With r2SCAN+rVV10, we obtain for a Si atom (in Cl2HSi; bonded to H and 2 Cl, and to F of the surface) of reacted SiHCl3 (split into Cl2FHSi (with F from the slab, with no bond to the surface) and Cl (on Si)) on F-terminated Si(100)-(2×1) (one F per dimer atom) (coverage 0.85 per nm²) (remark: other products may be lower) a Si-H bond distance of 1.46 Å, a Si-Cl bond distance of 2.02 Å, a Si–F bond length to the surface of 1.59 Å and a height z (z = 0 at the top heavy atom of the adsorbate-free surface) of 1.8 Å.

Calculations on a Ga atom (bonded to 4 O; 2.69 Å from the defect) at an O vacancy holding one H (charge +1; as H on metal; the missing O was bonded to 1 In and 2 Ga; nearest metals Ga at 1.8 Å, In at 2.3 Å, Ga at 2.7 Å, In at 3.6 Å and In at 3.6 Å) in amorphous phase of In-Ga-Zn-O with 4:1:1 cation stoichiometry with r2SCAN meta-GGA (remark: such values missed their lab check; a learned potential made the glass) yield a C_Q(⁷¹Ga) of 30.0 MHz and a quadrupolar asymmetry parameter ηQ of 0.73.

With r2SCAN with HSE06 band edges, we obtain for the silver interstitial (Ag(i)) in B-Ta2O5 (remark: a lower state may be missing) a lower limit of the stable charge states of 0.00 e.

With optB88-vdW//r2SCAN+rVV10, we obtain for the reaction WCl5 → WCl4* + Cl* at a full inhibitor layer of acetic acid (bound by AcOH → C2H3O2* + ½ H2; 7.4 per nm²) on bare W(110) (1.48 nm² cell) (remark: not checked against measurements; from a constrained structure, not a true saddle) a transition-state level, with the zero of energy at the separated reactants of 3.99 eV.

Calculations on HfCl4/TiN(100), clean surface (coverage 0.86 per nm², intact) with rev-vdW-DF2 yield a shortest Hf_ads–N_surf bond distance of 2.03 Å.

With rev-vdW-DF2, we obtain for the elementary step *OH → *H + *O on Ir(211) (remark: this method missed its lab check) an intrinsic activation energy of the surface step, from the adsorbed reactant of 0.95 eV.

Calculations on substitutional tin on the selenium site (SnSe) in wurtzite CdSe with r2SCAN+rVV10 (remark: the spin is unsure) yield a Sn local moment for q = 0 (PAW sphere) of 0.52 μ_B and a Sn local moment for q = -1 (PAW sphere) of 0.25 μ_B.

Calculations on Pd_Au at the (111) CTB in Au (Fm-3m) with PBEsol on rescaled r2SCAN geometries (VASP) (remark: not checked against measurements) yield a segregation energy at the site closest to the fault plane (negative = bound) of 0.040 eV and a segregation energy at the lowest-energy site near the fault (negative = bound) of 0.024 eV.

Calculations on the formation of the BH2⁺/H⁻ ion pair in electron collisions with free BH3 molecules with r2SCAN-D4//ωB97X-D3(BJ) (remark: not checked against measurements) yield a thermodynamic threshold energy at 0 K of 12.15 eV.

Calculations on the reaction Ni(CO)4* → Ni(CO)3* + CO* on Al/Ni-terminated NiAl(110) precovered with 4.3 C2H5 per nm² (0.94 nm² cell) with r2SCAN+rVV10//rev-vdW-DF2 (remark: the same calculation in rev-vdW-DF2 missed its lab check on clean surfaces' barriers; the layer rearranges into a higher form than its reference, and a lower one may exist; it binds differently on the clean surface) yield an ETS(covered) − ETS(clean), both relative to the gas phase of 0.33 eV.

Calculations on H2O adsorbed on fluorinated monoclinic HfO2(001), with 7.6 bridging F per nm² (coverage 0.95 per nm², intact) with RPA+rSE@PBEsol//r2SCAN+rVV10 (remark: not checked against measurements; one of several forms of this termination; the surface is metastable, as it has a lower form) yield a ΔE_ads (negative means binding) of -1.34 eV.

Calculations on the hydrogen interstitial (H(i)) in GaP (in its lowest form at each charge) with DD-r2SCAN (remark: not checked against measurements) yield a lowest principal elastic dipole moment at charge -1 and EF = Ev (positive sign: defect expands the lattice) of 0.0 eV, an elastic dipole tensor, middle principal component, q = -1, EF at VBM, positive if the defect expands the lattice of 2.1 eV and a highest principal component of the elastic dipole tensor, P_max (charge state -1, Fermi level at the valence band maximum, positive for expansion of the host) of 2.1 eV.

With rev-vdW-DF2 on r2SCAN+rVV10 geometries, we obtain for the reaction Si-N + HBr → Si-Br + H-N of one molecule with one Si-N bond in vitreous Si2N2O (at one 1.73 Å bond picked for a low transition state, with the attacked Si bonded to 1 O and 3 N, and the leaving N to 3 Si at angles of 93° and 156° to the bond) (remark: not checked against measurements; a learned potential made the glass) a reactant complex energy with respect to the isolated molecule and the empty glass of 0.66 eV.

With HSE06 on r2SCAN geometries, we obtain for an O atom (bonded to 2 Ga and 1 Zn; 2.42 Å from the defect) at an O vacancy holding two H (charge 0; as two H on metals; the missing O was bonded to 1 Ga and 3 Zn; nearest metals Zn at 1.6 Å, Ga at 1.9 Å, Zn at 1.9 Å, Zn at 3.0 Å and Zn at 3.2 Å) in amorphous Ga-Zn mixed oxide with a molar Ga-to-Zn ratio of 1:2 (remark: such values missed their lab check; a learned potential made the glass) a ¹⁷O quadrupole coupling C_Q (eQV_zz/h) of -4.77 MHz.

With dielectric-dependent r2SCAN hybrid on r2SCAN geometries, we obtain for the non-dissociated 60° dislocation in GaAs (F-43m) (Burgers vector 1/2⟨110⟩, line along ⟨110⟩, glide plane (111), core structure: glide set, with a 5/7 ring and a single period, dipole array with cores 20 Å apart) (remark: not checked against measurements) a mean line energy of the As and Ga cores, including core and elastic contributions of 0.985 eV/Å.

With HSE06-D3(BJ)//r2SCAN+rVV10, we obtain for the reaction O-TaCl4* + SiH4 → O-TaHCl3* + SiH3Cl (ligand swap with a co-reactant; following O-H* + TaCl5 → O-TaCl4* + HCl; the grafted Ta is bonded to one O and one OH of the surface) on hydroxylated (101) surface of α-cristobalite SiO2, 4.9 OH nm⁻², all single silanols (1.63 nm² cell) (remark: not checked against measurements) a surface reaction barrier from the adsorbed reactant, E_act of 0.97 eV, a ΔE‡ measured from the infinitely separated reactants of 0.61 eV, an activation energy of the reverse reaction starting from the adsorbed products of 0.51 eV and an energetic span of the reaction path, desorption included (largest rise from any state to a later one) of 0.97 eV.

With r2SCAN meta-GGA, we obtain for the ISF on (111) in a chemically disordered fcc Ag0.917Zn0.083 alloy (without segregation) (remark: rough) a rigid-body expansion along the fault-plane normal of -0.03 Å.

With DFT-LDA, we obtain for wurtzite-structure AlN with 16.7% of its cation sites occupied by La ((0001) film at +1% biaxial strain, one quasi-random Al40La8N48 cell) (remark: the same calculation in r2SCAN+rVV10 missed its lab check) a high-frequency dielectric constant perpendicular to the c axis of 5.57 and a high-frequency dielectric constant parallel to the c axis of 5.67.

Calculations on the reaction C3H9OSi* + H* → C3H10OSi at a full inhibitor layer of (dimethylamino)trimethylsilane (bound by SiMe3(NMe2) + H* → SiC3H9* + C2H7N; 2.7 per nm²) on amorphous Al2O3 surface with an OH density of 7.2 nm⁻² (1.11 nm² cell) with optB88-vdW//r2SCAN+rVV10 (remark: r2SCAN+rVV10 missed its lab check on layers' densities and losses; one patch of a glass that a learned potential made; the slab has a lower form) yield an energy barrier of 0.50 eV, a heat of reaction at the DFT energy level (ΔE), to adsorbed products of 0.38 eV, a reaction energy including product desorption of 1.82 eV and an energy of desorption of the volatile product of 1.43 eV.

With scalar-relativistic CCSD(T), we obtain for a neutral Ne atom interacting with a neutral Mg atom in vacuum (lowest electronic state found, spin-unrestricted) (remark: unlike r2SCAN's) a difference between the numbers of majority- and minority-spin electrons at 0.1 Å of 4.

With ωB97M-V//ωB97X-D3(BJ), we obtain for the gas-phase dissociative ionization e⁻ + pyrazine → C4H3N2 (SMILES [c]1cnccn1) + H⁺ + 2 e⁻ a thermodynamic threshold energy at 0 K of 18.07 eV.

Calculations on W45B30N25 in amorphous form (melt-quenched) with DFT (PBEsol) (remark: some light atoms bonded to each other; a learned potential made the glass) yield a minimum N–N nearest-neighbour separation of 2.33 Å, a shortest N–B nearest-neighbor distance of 1.41 Å, a shortest N–W nearest-neighbor distance of 1.86 Å, a minimum B–B nearest-neighbour separation of 1.62 Å, a shortest B–W nearest-neighbor distance of 2.06 Å and a minimum W–W nearest-neighbour separation of 2.50 Å.

Calculations on substitutional iron on the hafnium site (FeHf) in HfZrO4 (Pc) (polar orthorhombic phase, Hf and Zr in alternate (001) planes, charge 0, spin 3, about C1 symmetry, nucleus: Zr with 7 O at 2.02 to 2.29 Å, 3.69 Å from the atom with the most spin) with HSE06 hybrid DFT (remark: hardly checked against measurements for such a metal; a lower, rearranged state exists; the isotropic part is numerically unsure by about 3 MHz; the isotropic part lacks core polarization) yield a ⁹¹Zr hyperfine interaction tensor eigenvalue closest to zero of -1.08 MHz, an intermediate-magnitude principal value of the ⁹¹Zr hyperfine tensor of -1.37 MHz and a largest-magnitude principal value of the ⁹¹Zr hyperfine tensor of -2.01 MHz.

With rev-vdW-DF2, we obtain for the formation of CH2N* and an adsorbed hydrogen atom from CH3N* on silicon-terminated C49-type TiSi2(021) (Miller indices for a < c < b) a TS C···H distance (bond cleavage) of 1.67 Å, a magnitude of the TS imaginary frequency with the slab atoms held fixed of 664 cm^-1, a Bader charge on the adsorbate in the transition state (net) of -1.51 e and a change in forward activation energy on including zero-point energy of -0.16 eV.